| Formula | System | Theory | Remark | Result |
|---|---|---|---|---|
| NiAl(110) surface carrying 4.3 adsorbed oxygen atoms per nm², with no adsorbates beforehand | 0.92 nm² slab cell | r2SCAN+rVV10 | from a provisional projection | initial-state average ICOHP of the back bonds to Ni left unbroken, for surface Al that gains 2 added O neighbors -1.42 eV; ⟨ICOHP⟩ of intact Al–Ni backbonds, after modification, surface Al with 2 added O -1.00 eV |
| S-covered Ni(111) at a coverage of 1.6 S atoms/nm², starting from the clean surface | 0.62 nm² slab cell | r2SCAN+rVV10 | from a provisional projection; its electronic state is in doubt | initial mean ICOHP of intact Ni–Ni backbonds, surface Ni later bonded to 1 added S -1.09 eV; avg. ICOHP (Ni–Ni back bonds, intact), after modification, surface Ni bound to 1 added S -0.97 eV |